First-principles data

Formula; System; Method; Remark; Result
amorphous Ga-Zn mixed oxide with a molar Ga-to-Zn ratio of 1:1; "O atom (neighbours Ga at 1.89 Å (which has 4 O), Zn at 2.02 Å (3 O), Ga at 2.04 Å (4 O), Zn at 2.19 Å (4 O); 2.15 Å from the defect) at an O vacancy (charge +1; the missing O was bonded to 1 Ga and 2 Zn; nearest metals Ga at 1.6 Å, Zn at 1.9 Å, Zn at 1.9 Å, Zn at 3.4 Å and Zn at 3.5 Å)"; LAK on r²SCAN geometries; "not checked against measurements; a learned potential made the glass; this form is never the stable one in HSE06"; "isotropic ¹⁷O hyperfine coupling -74.9 MHz; principal ¹⁷O hyperfine value (smallest in size) -66.5 MHz; principal ¹⁷O hyperfine value (middle in size) -66.8 MHz; principal ¹⁷O hyperfine value (largest in size) -91.3 MHz"
an adatom of S on the S face on free-standing monolayer MoSSe (Janus 2H); -; dielectric-dependent range-separated hybrid r²SCAN; a charge is only barely stable; "most stable charge with Fermi level in mid gap 0.00 e; highest stable charge 1 e; lowest stable charge 0.00 e"